{"compound": "a-HfO₂ with an OH site density of 6.7 sites/nm²", "system": "tetrakis(dimethylamido)hafnium adsorbed on a full inhibitor layer of 1-hexyne (bound by BuCCH + OH* → C6H9* + H2O; 5.0 per nm²), surface cell area 1.19 nm², p = 10 Pa", "method": "transition-state theory on optB88-vdW//r2SCAN+rVV10", "remark": "not checked against measurements; one patch of a glass that a learned potential made; with estimated vibrations", "log10(θ) at adsorption-desorption equilibrium for the intact molecule, 250 °C, reactions ignored": -5.8}
{"compound": "bare Ru(0001) surface", "system": "tricarbonyl(trimethylenemethane)ruthenium adsorbed on a full inhibitor layer of butylamine (bound by BuNH2 → C4H10N* + ½ H2; 2.5 per nm²), surface cell area 1.57 nm², p = 10 Pa", "method": "transition-state theory on r2SCAN+rVV10", "remark": "not checked against measurements; it binds more strongly between the inhibitors; with estimated vibrations", "log10(θ) at adsorption-desorption equilibrium for the intact molecule, 250 °C, reactions ignored": -8.4}
{"compound": "TiN (100), bare", "system": "Mo(CO)6 adsorbed on a full inhibitor layer of aniline (bound by aniline → C6H6N* + ½ H2; 4.5 per nm²), less one molecule per cell,, surface cell area 1.78 nm², p = 10 Pa", "method": "transition-state theory on optB88-vdW//r2SCAN+rVV10", "remark": "not checked against measurements; its electronic state is in doubt; with estimated vibrations", "log10(θ) at adsorption-desorption equilibrium for the intact molecule, 250 °C, reactions ignored": -6.2}
{"compound": "a-SiO₂ with an OH site density of 4.1 sites/nm²", "system": "tetrakis(dimethylamido)hafnium adsorbed on a full inhibitor layer of octylphosphonic acid (bound by OctPO3H2 + OH* → PC8H18O3* + H2O; 4.1 per nm²), surface cell area 1.45 nm², p = 10 Pa", "method": "transition-state theory on rev-vdW-DF2//r2SCAN+rVV10", "remark": "not checked against measurements; one patch of a glass that a learned potential made; the slab has a lower form; with estimated vibrations", "log10(θ) at adsorption-desorption equilibrium for the intact molecule, 250 °C, reactions ignored": -9.6}
{"compound": "bare W(110) surface", "system": "HfCl4 adsorbed on a full inhibitor layer of octylphosphonic acid (bound by OctPO3H2 → PC8H18O3* + ½ H2; 5.4 per nm²), surface cell area 1.48 nm², p = 10 Pa", "method": "transition-state theory on rev-vdW-DF2//r2SCAN+rVV10", "remark": "not checked against measurements; with estimated vibrations", "log10(θ) at adsorption-desorption equilibrium for the intact molecule, 250 °C, reactions ignored": -9.2}
{"compound": "bare Cu(111)", "system": "tricarbonyl(1,3-cyclohexadiene)ruthenium adsorbed on a full inhibitor layer of aniline (bound by aniline → C6H6N* + ½ H2; 5.4 per nm²), less one molecule per cell,, 1.48 nm² cell, gas at 10 Pa", "method": "transition-state theory on rev-vdW-DF2//r2SCAN+rVV10", "remark": "not checked against measurements; with estimated vibrations", "log10(θ) at adsorption-desorption equilibrium for the intact molecule, 250 °C, reactions ignored": -10.6}